Simulation summary

CuAu6Pd in P4/mmm, neutral oxygen interstitial (O_i), 32-atom simulation cell, with respect to the elemental phases; r2SCAN+rVV10; E_f 1.06 eV
Cd2Mg2SeTe3 in R3m, neutral tellurium vacancy (V_Te) (site 3 of 3), 32-atom simulation cell, with respect to the elemental phases; N12 (remark: doubtful: it includes the strain energy of another functional's geometry); E_f 2.66 eV
InPd6W in P4/mmm, neutral tungsten vacancy (V_W), 32-atom simulation cell, with respect to the elemental phases; vdW-DF3-opt2 (remark: doubtful: it includes the strain energy of another functional's geometry); E_f -0.04 eV
Ga3NiPt4Sr2 in P-4m2, neutral nickel self-interstitial (Ni_i), 30-atom simulation cell, with respect to the elemental phases; PBEsol; E_f 1.41 eV
La2Nb2O5S2 in I4/mmm, neutral Nb vacancy, 33-atom cell, from the pure elements; optB88-vdW (remark: doubtful: it includes the strain energy of another functional's geometry); E_f 1.18 eV
Ga3FeMg2 in P63/mmc, neutral magnesium on the gallium site (Mg_Ga), 36-atom simulation cell, with respect to the elemental phases; r2SCAN; E_f 0.61 eV
HgCd6S3Te4 in R3m, neutral sulfur vacancy (V_S) (site 3 of 3), 42-atom simulation cell, with respect to the elemental phases; r2SCAN; E_f 2.88 eV
RbKLi2Se2 in P4mm, neutral K vacancy, 48-atom cell, from the pure elements; PET-OMAD-S (machine-learned potential); E_f 1.76 eV
AgAlSiTe4 in I-4, neutral Si vacancy, 35-atom cell, from the pure elements; r2SCAN+rVV10 (remark: doubtful: it includes the strain energy of another functional's geometry); E_f 2.61 eV
Al8Cu2MoNb in P312, neutral copper vacancy (V_Cu) (next to 9 Al and 3 Mo), 36-atom simulation cell, with respect to the elemental phases; HSE06 (remark: doubtful: it includes the strain energy of another functional's geometry); E_f 1.25 eV
AuFr4Cl3 in Cmmm, neutral gold vacancy (V_Au), 32-atom simulation cell, with respect to the elemental phases; r2SCAN; E_f 0.68 eV
CrSi2 in Fddd, neutral silicon on the chromium site (Si_Cr), 36-atom supercell, Si-rich conditions; HSE06 (remark: doubtful: it includes the strain energy of another functional's geometry); E_f 4.42 eV
InAl4P2As3 in I-4m2, neutral P-on-Al antisite (site 2 of 2), 30-atom cell, from the pure elements; SevenNet-l3i5 (machine-learned potential); E_f 2.08 eV
HfSnSe2Te2 in P-3m1, neutral Sn-on-Hf antisite, 24-atom cell, from the pure elements; HSE06+D3(BJ) (remark: doubtful: it includes the strain energy of another functional's geometry); E_f 3.08 eV
Pb2TeO5 in P-1, neutral tellurium on the lead site (Te_Pb) (site 2 of 2), 32-atom simulation cell, with respect to the elemental phases; HSE06; E_f 0.12 eV
In3Ag3Ni4 in P-3m1, neutral carbon interstitial (C_i), 30-atom simulation cell, with respect to the elemental phases; LDA (remark: doubtful: it includes the strain energy of another functional's geometry); E_f 0.60 eV
WMo3Se6Te2 in P-6m2, neutral W-on-Mo antisite (site 1 of 2), 36-atom cell, from the pure elements; HSE06 (remark: doubtful: it includes the strain energy of another functional's geometry); E_f 0.36 eV
W3NbSi8 in P4/mmm, neutral silicon vacancy (V_Si) (site 4 of 4), 48-atom simulation cell, with respect to the elemental phases; HSE06 (remark: doubtful: it includes the strain energy of another functional's geometry); E_f 3.25 eV
CaCu2Zn2 in I4/mmm, neutral Ca vacancy, 25-atom cell, from the pure elements; HSE06 (remark: doubtful: it includes the strain energy of another functional's geometry); E_f 2.87 eV
CdTi2C MAX phase, neutral cadmium vacancy (V_Cd), 32-atom simulation cell, with respect to the elemental phases; PBEsol; E_f 1.90 eV
ZnSnPb4Te6 in P1, neutral lead vacancy (V_Pb) (site 3 of 4), 36-atom simulation cell, with respect to the elemental phases; PBEsol; E_f 1.54 eV
Nb3Te5 in P1, neutral Nb vacancy (site 2 of 6), 32-atom cell, Te-rich; LDA (remark: doubtful: it includes the strain energy of another functional's geometry); E_f -1.12 eV
AlInCu2SSe3 in P1, neutral copper on the aluminum site (Cu_Al), 40-atom simulation cell, with respect to the elemental phases; PBEsol (remark: doubtful); E_f 2.03 eV
ZrS2Br2, neutral S-on-Br antisite in a sheet, 30-atom cell, from the pure elements; SevenNet-l3i5+D3(BJ) (machine-learned potential); E_f 1.18 eV
NiRbBr3 in P63/mmc, neutral fluorine interstitial (F_i), 30-atom simulation cell, with respect to the elemental phases; HSE06 (remark: not the ground state; doubtful: it includes the strain energy of another functional's geometry); E_f 0.25 eV
Bi4InSe7 in P-3m1, neutral bismuth vacancy (V_Bi) (site 1 of 2), 36-atom simulation cell, with respect to the elemental phases; r2SCAN+D3(BJ); E_f 0.06 eV
TaBSe in R-3m, neutral tantalum self-interstitial (Ta_i), 24-atom simulation cell, with respect to the elemental phases; optB88-vdW (remark: doubtful: it includes the strain energy of another functional's geometry); E_f 4.05 eV
NbRb3SeTe3 in R3m, neutral niobium vacancy (V_Nb), 32-atom simulation cell, with respect to the elemental phases; AM05 (remark: doubtful: it includes the strain energy of another functional's geometry); E_f 2.49 eV
NiIr3 in P-6m2, neutral nickel on the iridium site (Ni_Ir) (next to 9 Ir and 3 Ni), 36-atom supercell, Ir-rich conditions; vdW-DF2 (remark: doubtful: it includes the strain energy of another functional's geometry); E_f -1.58 eV
Al5InSb6 in Pm, neutral antimony vacancy (V_Sb) (site 2 of 6), 24-atom simulation cell, with respect to the elemental phases; MS0 (remark: doubtful: it includes the strain energy of another functional's geometry); E_f 3.38 eV
Ta13W3 in Amm2, neutral Ta vacancy (site 3 of 7), 32-atom cell, Ta-rich; PBEsol; E_f 3.58 eV
Pd6FeY in P4/mmm, neutral iron vacancy (V_Fe), 32-atom simulation cell, with respect to the elemental phases; r2SCAN; E_f 1.76 eV